First-principles data

Crystal	Space group	System	Functional	E_vac − E_CBM [eV]
ordered TiNiGe₀.₅Si₀.₅(100) slab	Pmn2₁	3.6 Å thick film	LDA	4.60
FePTe₃	R-3	free-standing 2D crystal, 1 ML	rev-vdW-DF2	4.88